When an O atom (bonded to 2 In and 1 Ga; to 3 In and 1 Ga without the defect; 2.33 Å from the defect) at interstitial H (charge -1; as a hydroxyl; nearest metals Zn at 2.4 Å, Ga at 2.5 Å, In at 2.5 Å, In at 2.8 Å and Ga at 3.2 Å) in amorphous InGaZnO4 with a low mass density of 5.53 g cm⁻³ is calculated with DFT-r2SCAN (remark: such values missed their lab check; a learned potential made the glass; metals trap two of the electrons, and in HSE06 such forms are almost never as stable as charge +1; includes a lasting rearrangement of the glass), the ¹⁷O quadrupole coupling constant (C_Q) is 2.62 MHz and the quadrupole asymmetry parameter η is 0.89.